Simulation summary

LaReSi2 [Cmcm]
functional: HSE06
formation energy from the elements: -0.59 eV per atom

Hf2PbC [P63/mmc]
functional: SOGGA
formation energy from the elements: -0.73 eV per atom

tetragonal PdTaTi<sub>2</sub> [P4/mmm, #123]
functional: MACE-MPA-0 (machine-learned potential)
formation energy from the elements: -0.33 eV per atom

hexagonal GaIrZn [P-62m, #189]
functional: LDA
remark: doubtful: it includes the strain energy of another functional's geometry
formation energy from the elements: -0.28 eV per atom

orthorhombic AgNi<sub>2</sub>Sn [Cmcm, #63]
functional: r2SCAN
formation energy from the elements: 0.02 eV per atom

hexagonal B<sub>4</sub>VZr [P6/mmm, #191]
functional: r2SCAN
formation energy from the elements: -0.88 eV per atom

tetragonal AgNi<sub>5</sub> [P4/mmm, #123]
functional: r2SCAN
formation energy from the elements: 0.14 eV per atom

orthorhombic Ca<sub>2</sub>GaSi<sub>3</sub> [Pmm2, #25]
functional: mBEEF
formation energy from the elements: -0.34 eV per atom

tetragonal AlSc<sub>4</sub>Zr [P4/mmm, #123]
functional: TPSS
remark: doubtful: it includes the strain energy of another functional's geometry
formation energy from the elements: -0.14 eV per atom

tetragonal As<sub>3</sub>Be<sub>4</sub>Rb [P4/mmm, #123]
functional: MACE-MPA-0+D3(BJ) (machine-learned potential)
formation energy from the elements: -0.21 eV per atom

monoclinic MgPb<sub>2</sub>Se<sub>4</sub>Sn [Pm, #6]
functional: WC
remark: doubtful: it includes the strain energy of another functional's geometry
formation energy from the elements: -0.54 eV per atom

tetragonal BeCdHg<sub>2</sub>Te<sub>4</sub> [I-4, #82]
functional: PBEsol
formation energy from the elements: -0.24 eV per atom

PdCu6Ge [P-6m2]
functional: r²SCAN-L
remark: doubtful: it includes the strain energy of another functional's geometry
formation energy from the elements: -0.03 eV per atom

tetragonal Mo<sub>5</sub>NbTa<sub>2</sub> [I4/mmm, #139]
functional: HSE06
remark: doubtful: it includes the strain energy of another functional's geometry
formation energy from the elements: -0.16 eV per atom

Co2PtNiAl2 [P4mm]
functional: PET-OMat-S (machine-learned potential)
formation energy from the elements: -0.42 eV per atom

cubic Au<sub>4</sub>Ba<sub>4</sub>BiSb<sub>3</sub> [P-43m, #215]
functional: SevenNet-0 (machine-learned potential)
formation energy from the elements: -0.75 eV per atom

Ni2AuSn2 [P3m1]
functional: HSE06
formation energy from the elements: -0.24 eV per atom

tetragonal PdTi<sub>3</sub> [I4/mmm, #139]
functional: r2SCAN
formation energy from the elements: -0.23 eV per atom

monoclinic P<sub>2</sub>PdPtSr<sub>2</sub> [Pc, #7]
functional: SOGGA
formation energy from the elements: -1.02 eV per atom

orthorhombic CrCu<sub>2</sub>FePd<sub>2</sub>Pt<sub>2</sub> [C222, #21]
functional: r²SCAN+rVV10
remark: not the ground state
formation energy from the elements: -0.22 eV per atom

ZrTe2S [P21/m]
functional: mBEEF
remark: doubtful: it includes the strain energy of another functional's geometry
formation energy from the elements: -0.92 eV per atom

monoclinic Ba<sub>2</sub>Bi<sub>2</sub>O<sub>2</sub>S<sub>2</sub>Te [C2/m, #12]
functional: r2SCAN
formation energy from the elements: -1.64 eV per atom

tetragonal HfNV<sub>2</sub> [P4/nmm, #129]
functional: PBEsol
formation energy from the elements: -0.95 eV per atom

AuCuSi [F-43m]
functional: SevenNet-l3i5 (machine-learned potential)
formation energy from the elements: -0.02 eV per atom

hexagonal NiScZn<sub>4</sub> [P-6m2, #187]
functional: MACE-MPA-0 (machine-learned potential)
formation energy from the elements: -0.30 eV per atom

rhombohedral BiHgSbSn [R3m, #160]
functional: HSE06
remark: doubtful: it includes the strain energy of another functional's geometry
formation energy from the elements: 0.10 eV per atom

Cd5SeTe4 [R3m]
functional: r2SCAN
formation energy from the elements: -0.59 eV per atom

monoclinic Cu<sub>2</sub>HgS<sub>2</sub>SeSnTe [Cm, #8]
functional: MACE-MPA-0 (machine-learned potential)
formation energy from the elements: -0.25 eV per atom

triclinic CaHN<sub>2</sub>Sr [P-1, #2]
functional: HSE06
formation energy from the elements: -0.49 eV per atom

rhombohedral Cu<sub>3</sub>Pt<sub>2</sub> [R-3m, #166]
functional: PBEsol
formation energy from the elements: -0.11 eV per atom

tetragonal AgNSnSr<sub>2</sub> [P4/mmm, #123]
functional: mBEEF
formation energy from the elements: -0.34 eV per atom

rhombohedral AlPSi [R3m, #160]
functional: r2SCAN
formation energy from the elements: -0.44 eV per atom